Computed values

Formula; Symmetry; Method; Result
Cs2CeNp3O12; R-3m; r²SCAN+U; "per-atom electron population of the occupied Np(6d) states 1.6; mean energy of the filled neptunium 6d states measured from the valence band edge -2.95 eV; per-atom electron population of the occupied Np(5f) states 3.5; mean energy of the filled neptunium 5f states measured from the valence band edge -1.21 eV; per-atom electron population of the occupied O(2p) states 4.5; mean energy of the filled oxygen 2p states measured from the valence band edge -1.85 eV"
LaPuPd2As2O2; P4mm; DFT (r2SCAN); "per-atom electron population of the occupied La(5d) states 1.4; normalized first moment of the occupied La 5d projected density of states about EF -4.20 eV; per-atom electron population of the occupied La(4f) states 0.2; normalized first moment of the occupied La 4f projected density of states about EF -3.13 eV; per-atom electron population of the occupied Pu(6d) states 1.6; normalized first moment of the occupied Pu 6d projected density of states about EF -4.29 eV"
SrMg2In6 intermetallic; Immm; DFT (r2SCAN); "per-atom electron population of the occupied In(5s) states 1.2; normalized first moment of the occupied In 5s projected density of states about EF -5.92 eV; per-atom electron population of the occupied In(5p) states 2.5; normalized first moment of the occupied In 5p projected density of states about EF -2.66 eV"
Ca8RhAu2 intermetallic; C2/m; DFT (r2SCAN); "per-atom electron population of the occupied Rh(4d) states 9.1; normalized first moment of the occupied Rh 4d projected density of states about EF -1.80 eV; per-atom electron population of the occupied Au(5d) states 9.8; normalized first moment of the occupied Au 5d projected density of states about EF -4.74 eV"
NaSr2Cd2Sb3; Pnma; r²SCAN+rVV10; "per-atom electron population of the occupied Cd(4d) states 10; mean energy of the filled cadmium 4d states measured from the valence band edge -9.13 eV; per-atom electron population of the occupied Sb(5s) states 1.8; mean energy of the filled antimony 5s states measured from the valence band edge -8.97 eV; per-atom electron population of the occupied Sb(5p) states 4.7; mean energy of the filled antimony 5p states measured from the valence band edge -1.93 eV"
PbGe3Br8; R-3m; r²SCAN+rVV10; "per-atom electron population of the occupied Pb(6s) states 2.0; mean energy of the filled lead 6s states measured from the valence band edge -6.56 eV; per-atom electron population of the occupied Pb(6p) states 1.4; per-atom electron population of the occupied Ge(4s) states 2.0; mean energy of the filled germanium 4s states measured from the valence band edge -6.06 eV; per-atom electron population of the occupied Ge(4p) states 1.6"
SrLaPd2In4 intermetallic; Amm2; DFT (r2SCAN); "per-atom electron population of the occupied La(5d) states 2.1; normalized first moment of the occupied La 5d projected density of states about EF -2.42 eV; per-atom electron population of the occupied La(4f) states 0.2; normalized first moment of the occupied La 4f projected density of states about EF -1.72 eV; per-atom electron population of the occupied Pd(4d) states 9.3; normalized first moment of the occupied Pd 4d projected density of states about EF -3.28 eV"
lead magnesium bromide (Pb2MgBr6); C2/m; r²SCAN+rVV10; "per-atom electron population of the occupied Pb(6s) states 2.0; mean energy of the filled lead 6s states measured from the valence band edge -6.40 eV; per-atom electron population of the occupied Pb(6p) states 1.4; per-atom electron population of the occupied Br(4p) states 5.5; mean energy of the filled bromine 4p states measured from the valence band edge -1.60 eV"
Pt9Si2Sb; P4/mmm; DFT (r2SCAN); "per-atom electron population of the occupied Pt(5d) states 9.0; normalized first moment of the occupied Pt 5d projected density of states about EF -3.99 eV; per-atom electron population of the occupied Si(3p) states 2.6; normalized first moment of the occupied Si 3p projected density of states about EF -6.08 eV; per-atom electron population of the occupied Sb(5s) states 1.7; normalized first moment of the occupied Sb 5s projected density of states about EF -10.75 eV"
yttrium chromium antimonide (YCrSb3); Pbcm; DFT (r2SCAN); "per-atom electron population of the occupied Y(4d) states 2.2; normalized first moment of the occupied Y 4d projected density of states about EF -2.89 eV; per-atom electron population of the occupied Cr(3d) states 5.1; normalized first moment of the occupied Cr 3d projected density of states about EF -2.19 eV; per-atom electron population of the occupied Sb(5s) states 1.6; normalized first moment of the occupied Sb 5s projected density of states about EF -9.60 eV"
In2Ge3Br8; C2/m; r²SCAN+rVV10; "per-atom electron population of the occupied In(5s) states 1.9; mean energy of the filled indium 5s states measured from the valence band edge -2.79 eV; per-atom electron population of the occupied In(5p) states 0.8; per-atom electron population of the occupied Ge(4s) states 2.0; mean energy of the filled germanium 4s states measured from the valence band edge -6.79 eV; per-atom electron population of the occupied Ge(4p) states 1.6"
Pd5Sn intermetallic; C2/m; DFT (r2SCAN); "per-atom electron population of the occupied Pd(4d) states 9.4; normalized first moment of the occupied Pd 4d projected density of states about EF -2.58 eV; per-atom electron population of the occupied Sn(5s) states 1.3; normalized first moment of the occupied Sn 5s projected density of states about EF -8.15 eV; per-atom electron population of the occupied Sn(5p) states 2.4; normalized first moment of the occupied Sn 5p projected density of states about EF -4.17 eV"
La2Fe2Ni15 intermetallic; R-3m; DFT (r2SCAN); "per-atom electron population of the occupied La(5d) states 2.5; normalized first moment of the occupied La 5d projected density of states about EF -2.92 eV; per-atom electron population of the occupied La(4f) states 0.2; normalized first moment of the occupied La 4f projected density of states about EF -1.91 eV; per-atom electron population of the occupied Fe(3d) states 6.6; normalized first moment of the occupied Fe 3d projected density of states about EF -3.28 eV"
Mn3Ni4Ga intermetallic; I4/mmm; DFT (r2SCAN); "per-atom electron population of the occupied Mn(3d) states 5.6; normalized first moment of the occupied Mn 3d projected density of states about EF -2.96 eV; per-atom electron population of the occupied Ni(3d) states 8.8; normalized first moment of the occupied Ni 3d projected density of states about EF -2.57 eV; per-atom electron population of the occupied Ga(4s) states 1.3; normalized first moment of the occupied Ga 4s projected density of states about EF -7.72 eV"
Pb2IF3; Cmcm; DFT (r2SCAN); "per-atom electron population of the occupied Pb(6s) states 1.9; mean energy of the filled lead 6s states measured from the valence band edge -5.74 eV; per-atom electron population of the occupied Pb(6p) states 0.9; mean energy of the filled lead 6p states measured from the valence band edge -3.41 eV; per-atom electron population of the occupied I(5p) states 5.4; mean energy of the filled iodine 5p states measured from the valence band edge -0.57 eV"
hafnium tin sulfide (Hf5Sn3S); P63/mcm; DFT (r2SCAN); "per-atom electron population of the occupied S(3p) states 4.5; normalized first moment of the occupied S 3p projected density of states about EF -6.06 eV"
HfZr3Ni2 intermetallic; P4mm; DFT (r2SCAN); "per-atom electron population of the occupied Hf(5d) states 3.1; normalized first moment of the occupied Hf 5d projected density of states about EF -1.89 eV; per-atom electron population of the occupied Zr(4d) states 3.2; normalized first moment of the occupied Zr 4d projected density of states about EF -1.73 eV; per-atom electron population of the occupied Ni(3d) states 8.8; normalized first moment of the occupied Ni 3d projected density of states about EF -2.23 eV"
Ba2(HF2)(PF6)F2; P-1; DFT (r2SCAN); "per-atom electron population of the occupied Ba(5p) states 5.9; mean energy of the filled barium 5p states measured from the valence band edge -8.77 eV; per-atom electron population of the occupied P(3p) states 0.8; mean energy of the filled phosphorus 3p states measured from the valence band edge -7.17 eV; per-atom electron population of the occupied H(1s) states 0.3; mean energy of the filled hydrogen 1s states measured from the valence band edge -5.44 eV"
barium copper aluminum fluoride (Ba2Cu2AlF12); P-1; DFT (r2SCAN); "per-atom electron population of the occupied Ba(5p) states 6.0; mean energy of the filled barium 5p states measured from the valence band edge -10.33 eV; per-atom electron population of the occupied Cu(3d) states 8.9; mean energy of the filled copper 3d states measured from the valence band edge -3.38 eV; per-atom electron population of the occupied Al(3p) states 0.5; mean energy of the filled aluminum 3p states measured from the valence band edge -5.14 eV"
rubidium silver plutonium chloride (RbAgPuCl5); C2/c; r²SCAN+U; "per-atom electron population of the occupied Rb(4p) states 6.0; mean energy of the filled rubidium 4p states measured from the valence band edge -10.03 eV; per-atom electron population of the occupied Ag(4d) states 9.9; mean energy of the filled silver 4d states measured from the valence band edge -1.99 eV; per-atom electron population of the occupied Pu(6d) states 1.8; per-atom electron population of the occupied Pu(5f) states 5.2"
AgGe2SiP4; Fmm2; DFT (r2SCAN); "per-atom electron population of the occupied P(3p) states 3.7; normalized first moment of the occupied P 3p projected density of states about EF -4.49 eV"
Hf4TaRu5; P4/mmm; DFT (r2SCAN); "per-atom electron population of the occupied Hf(5d) states 2.9; normalized first moment of the occupied Hf 5d projected density of states about EF -3.35 eV; per-atom electron population of the occupied Ta(5d) states 3.7; normalized first moment of the occupied Ta 5d projected density of states about EF -3.76 eV; per-atom electron population of the occupied Ru(4d) states 7.3; normalized first moment of the occupied Ru 4d projected density of states about EF -3.27 eV"
La4GaSn3 intermetallic; Pmm2; DFT (r2SCAN); "per-atom electron population of the occupied La(5d) states 2.1; normalized first moment of the occupied La 5d projected density of states about EF -1.63 eV; per-atom electron population of the occupied La(4f) states 0.1; normalized first moment of the occupied La 4f projected density of states about EF -1.36 eV; per-atom electron population of the occupied Ga(4s) states 1.2; normalized first moment of the occupied Ga 4s projected density of states about EF -5.87 eV"
potassium copper magnesium selenide (KCuMgSe2); P2/c; r²SCAN+rVV10; "per-atom electron population of the occupied K(3p) states 6.0; mean energy of the filled potassium 3p states measured from the valence band edge -13.86 eV; per-atom electron population of the occupied Cu(3d) states 9.8; mean energy of the filled copper 3d states measured from the valence band edge -1.36 eV; per-atom electron population of the occupied Se(4p) states 5.2; mean energy of the filled selenium 4p states measured from the valence band edge -2.28 eV"